According to r²SCAN+rVV10, Cs<sub>4</sub>La<sub>3</sub>PuTe<sub>8</sub> (space group No. 166) has a magnetisation of 0.086 T. At the r²SCAN+U level, Tl<sub>4</sub>CdPu<sub>3</sub>O<sub>12</sub> (space group No. 229) shows a magnetisation of 0.22 T. According to r²SCAN+U, Sr<sub>10</sub>MnRu<sub>4</sub>O<sub>20</sub> (space group No. 139) has a magnetisation of 0.018 T and a spin polarisation at Fermi level of -5 %. According to r²SCAN+U, ZnVO<sub>3</sub> (space group No. 2) has a magnetisation of 0.22 T.